Calculated properties

formula; symmetry; system; functional; result
TaTiGe2Si2; Amm2; -; mBEEF; formation energy -0.23 eV/atom
barium lanthanum zinc silicide BaLaZn2Si2; P-3m1; -1% biaxial strain in the (0001) plane; r2SCAN; average volume per atom 24.3 Å3/atom